Calculated properties

At the harmonic transition-state theory on optB88-vdW//rev-vdW-DF2 level, the formation of CH3C(CH3)O* and an adsorbed hydrogen atom from CH3CH(CH3)O* on silicon-terminated C49-type TiSi2(021) (Miller indices for a < c < b) (remark: the same calculation in rev-vdW-DF2 missed its lab check on barriers; the surface itself rearranges) shows a log10 of the backward rate constant in s⁻¹ (300 °C, per site at unit coverages) of 4.4.